{"formula": "L21 Co2FeAl(110)/rhombohedral LiPb(01-12)", "xc": "r2SCAN+rVV10", "work of separation [J/m^2]": 1.86, "shortest interatomic distance across the interface [Å]": 2.54, "ΔΦ (Co2FeAl relative to LiPb) [eV]": 0.947}
{"formula": "monoclinic CuNbO3(110)/cubic CdTe(100)", "xc": "r2SCAN+rVV10", "work of separation [J/m^2]": 0.661, "shortest interatomic distance across the interface [Å]": 2.33, "interfacial dipole [eV]": 0.406}
{"formula": "tetragonal CoSn2(101)/B2 TiRe(100)", "xc": "r2SCAN+rVV10", "work of separation [J/m^2]": 3.51, "shortest interatomic distance across the interface [Å]": 2.43, "ΔΦ (CoSn2 relative to TiRe) [eV]": -0.246}
{"formula": "Cmcm YBO3(100) on Fm-3m GeTe(100)", "xc": "r2SCAN+rVV10", "work of separation [J/m^2]": 0.845, "shortest interatomic distance across the interface [Å]": 1.96, "interfacial dipole [eV]": -1.26}